{"compound": "In solute atom at the [001] symmetric tilt Σ5 (310) grain boundary in face-centred cubic Ir", "system": "Ir substitutional site, 2.3 Å off the boundary plane, 1 solute/0.94 nm²", "method": "DFT (r2SCAN)", "remark": "this method missed its lab check", "segregation energy ΔE_seg from a bulk Ir substitutional site (negative if bound) [eV]": -0.29}
{"compound": "Cr at the Ir(111)/α-quartz SiO2(0001) coincidence interface with O-terminated SiO2", "system": "1 solute per 0.83 nm², 13:4 surface unit cell match, twist angle 13.9°, SiO2 strain -0.4% and -0.4%", "method": "DFT (PBEsol)", "remark": "not checked against measurements; an idealized interface, with no sites tried inside the SiO2; the partner has distorted", "E_seg at the most favorable segregation site, relative to a substitutional site in bulk Ir (negative if bound) [eV]": -0.82}